First-principles data

Within HSE06-D3(BJ)//r2SCAN+rVV10, the reaction Hf* + TaCl5(g) → [1 Ta in Hf's place, with 1 Cl adsorbed]* + HfCl4(g) at a top Hf atom (originally bonded to 6 O) on bare monoclinic HfO2(-111) (1.31 nm² cell) (remark: not checked against measurements) is found to have a conversion reaction energy of -1.33 eV. The reaction Al* + BBr3(g) → [1 B in Al's place]* + AlBr3(g) at a top Al atom (originally bonded to 3 O) on bare α-Al2O3(0001) (1.37 nm² cell) was studied in HSE06-D3(BJ)//r2SCAN+rVV10 (remark: not checked against measurements), where its conversion reaction energy equals -1.81 eV. The reaction Zn* + TaF5(g) → [1 Ta in Zn's place, with 3 F adsorbed]* + ZnF2(g) at a top Zn atom (originally bonded to 3 O) on clean wurtzite ZnO(10-10) surface (1.34 nm² surface cell) was studied in HSE06-D3(BJ)//r2SCAN+rVV10 (remark: not checked against measurements), where its conversion reaction energy equals -0.57 eV.